Computed values

Compound & Space group & Theory & Remark & Result \\
\hline
TmPtGa(101) surface & Pnma, #62 & RPBE & on (101), next to Ga and Tm & barrier to splitting gaseous N2 in RPBE 1.47 eV; barrier to splitting adsorbed N2 in RPBE 1.72 eV; transition-state energy for splitting N2 in RPBE 1.474 eV \\
Ba₆PtAu(101̄0) surface & P3̄1c, #163 & RPBE & on (10−10), next to Ba & barrier to splitting gaseous N2 in RPBE 0.61 eV; barrier to splitting adsorbed N2 in RPBE 1.74 eV; transition-state energy for splitting N2 in RPBE 0.61 eV; energy of N2's fragments side by side in RPBE -0.73 eV \\